Computed values

## Al2OTe2 in Imm2
rMGGAC results
directionally averaged hole effective mass (harmonic mean): 1.506 mₑ

## triclinic Ga3AlP2SbAs in P1
PBEsol results
remark: doubtful: the gap is so narrow that the bands may be inverted
directionally averaged hole effective mass (harmonic mean): 0.130 mₑ

## tetragonal BaAl2HfO6 in I-42m
PBEsol results
directionally averaged hole effective mass (harmonic mean): 0.976 mₑ

## monoclinic BeZnHgSe3 in Cm
r²SCAN results
directionally averaged hole effective mass (harmonic mean): 0.305 mₑ

## CsK5Sb2 in P3m1
SCAN+rVV10 results
directionally averaged hole effective mass (harmonic mean): 1.696 mₑ

## 1T-hafnium diselenide in P-3m1, under uniaxial strain of +3% in the [0001] direction
GLLB-SC results
directionally averaged hole effective mass (harmonic mean): 0.299 mₑ

## orthorhombic C4H10N2O2 in Pnma, +1.6% isotropic strain within the (100) plane
r2SCAN+D3(BJ) results
directionally averaged hole effective mass (harmonic mean): 3.315 mₑ

## RbB3S5 in P1, on the lattice of KB3S5
HSE06 results
remark: doubtful
directionally averaged hole effective mass (harmonic mean): 2.749 mₑ

## SrPb2SnTe3S in Pm
LDA results
remark: doubtful
directionally averaged hole effective mass (harmonic mean): 0.168 mₑ

## tetragonal Pb2SnTi3O9 in P4/mmm, 4 GPa
mBJ results
directionally averaged hole effective mass (harmonic mean): 0.579 mₑ

## SnGa4S7 in Pc, +2% biaxial strain in the (001) plane
r²SCAN results
directionally averaged hole effective mass (harmonic mean): 1.721 mₑ
E(ε) − E(0): 4.287 meV/atom
average in-plane stress (tensile positive): 1.585 GPa

## tetragonal Rb2Cu2TiS4 in P42/mcm, +1% (001) biaxial strain, out-of-plane dimension fixed
PBEsol results
remark: doubtful
directionally averaged hole effective mass (harmonic mean): 1.189 mₑ

## monoclinic LiH3O2 in C2/m, +1.5% isotropic strain within the (001) plane
r2SCAN+D4 results
remark: doubtful
directionally averaged hole effective mass (harmonic mean): 3.407 mₑ

## orthorhombic carbon disulfide in Pbcn, 6 GPa
EV93 results
directionally averaged hole effective mass (harmonic mean): 0.706 mₑ

## monoclinic tritin tetroxide in P21/c
AK13 results
directionally averaged hole effective mass (harmonic mean): 2.719 mₑ

## orthorhombic BaPb3O4 in Cmmm
HSE12 results
remark: doubtful
directionally averaged hole effective mass (harmonic mean): 0.193 mₑ